Simulation summary

Crystal, System, Functional, Remark, ⁹¹Zr nuclear quadrupole coupling constant (NQCC) [MHz]
baddeleyite (zirconium oxide), "Zrᵢ, charge -1, spin 1/2, about C1 symmetry, nucleus: Zr with 7 O at 2.04 to 2.34 Å, 4.19 Å from the atom with the most spin", DD-PBE0 on HSE06 geometries, not checked against measurements, -22.0